Computed values

## bare NiSi(010), in the setting Pnma, whose b is the shortest axis, reaction HfCl4 → HfCl3* + Cl* (with further changes of bonds), 1.13 nm² cell
RPBE//r2SCAN+rVV10 results
remark: r2SCAN+rVV10 missed its lab check on barriers; the slab has a lower form
TS energy relative to separated reactants: 0.11 eV

## hydrogenated amorphous silicon carbide (SiC:H) with 42% H (modelled as Si40C44H60), reaction Si-Si + HCl → Si-Cl + H-Si of one molecule with one Si-Si bond, at one 2.49 Å bond picked for a low product, with the attacked Si bonded to 1 H, 2 C and 1 Si, and the leaving Si to 3 C and 1 Si at angles of 98°, 107° and 135° to the bond
PBE0-D3(BJ) on r2SCAN+rVV10 geometries results
remark: barely checked against measurements; the glass is a bond-switching model; probably about 0.2 eV too low, to judge by coupled cluster on molecules; the highest of 3 saddles
ΔE‡ (relative to the separated gas molecule and glass): 2.32 eV
activation energy Ea from the lowest-energy pre-reaction state at the bond: 2.10 eV